Computed values

NiAlBO4 [Pnma] was studied in r2SCAN+U, where its magnetic moment per atom equals 0.00 μB/atom.
As1 Ga1 Hf2 S1 Se1(001) surface [P-4m2, No. 115] was studied in DFT (r2SCAN) (remark: on (001), nearest to Hf and Se), where its dissociative adsorption barrier of gas-phase H<sub>2</sub> (r2SCAN) equals 1.88 eV, its energy of the H<sub>2</sub> dissociation transition state with the r2SCAN functional equals 1.88 eV and its final-state energy for H<sub>2</sub> dissociation onto adjacent sites (r2SCAN) equals 1.60 eV.